DFT results

bare TiN(100) surface, surface Ti atom (bonded to 5 N, and to Ru of the adsorbate; 0.1 Å above the adsorbate-free surface's top heavy atom) beside the adsorbed product of the step Ru(dmbd)(CO)3 → Ru(dmbd)(CO)2* + CO* (dmbd = 2,3-dimethylbutadiene), areal coverage of 0.86 per square nanometer by PBEsol ΔSCF on r2SCAN+rVV10 geometries (remark: its lab check passed, but had no case like this; its calibration, in a metal, may not carry over; the product may have lower forms) => core-level Ti 2p3/2 binding energy (from the Fermi level, calibrated to one measured line) 455.07 eV
pristine C54 TiSi₂(001), surface Ti atom (bonded to H and 8 Si, and to Si of the adsorbate; 0.1 Å above the adsorbate-free surface's top heavy atom) beside intact adsorbed SiH2Cl2, areal coverage of 0.64 per square nanometer by PBEsol ΔSCF on r2SCAN+rVV10 geometries (remark: its lab check passed, but had no case like this; the thin slab distorts; the surface is metastable, as it has a lower form; its calibration, in a metal, may not carry over; at best metastable, as a reacted form is lower) => core-level Ti 2p3/2 binding energy (from the Fermi level, calibrated to one measured line) 453.85 eV